DFT (r2SCAN) predicts that Y4ZnPdAu2Al8 (space group Cm, no. 8) ([001] axis strained by +3%, remaining dimensions unchanged) has a calculated bandgap energy of 0.00 eV. MACE-MPA-0 (machine-learned potential) predicts that YFeCd5 (space group P4/mmm, no. 123) (under biaxial strain of -1.6% in the (110) plane) (remark: not the ground state) has an energy relative to the unstrained structure of 2.956 meV per atom and a half-trace of the in-plane stress tensor (compression negative) of -1.289 GPa. r²SCAN+rVV10 gives Sc2Ir (space group I4/mcm) (remark: doubtful: it includes the strain energy of another functional's geometry) an enthalpy of formation of -0.84 eV/atom. optPBE-vdW predicts that Pt4Ni3Sn (space group I4/mmm, no. 139) (alternating spin-up and spin-down (100) planes) (remark: doubtful: it includes the strain energy of another functional's geometry) has an energy with respect to the ferromagnetically initialized state of 14.78 meV per Ni atom.